First-principles data

With HSE06, we obtain for the (100) surface of MgGa2GeN4 in I-42m (11.4 Å film) an electron affinity χ of 5.61 eV. Calculations on Ni3Cu4 in C2/m with PBEsol yield a density of states within about 0.2 eV of the Fermi energy of 0.809 states/eV per atom. Calculations on the (100) facet of Ag2SrZn2 in P4/nmm, tetragonal (6.7 Å film) with r2SCAN yield a surface energy of 0.78 J/m². With HSE12s, we obtain for gallium incorporated on the tin sublattice (GaSn) in AuPd2SbSn in P3m1, trigonal (1 in 6) a density of states within about 0.4 eV of the Fermi energy of 0.283 states/eV per atom.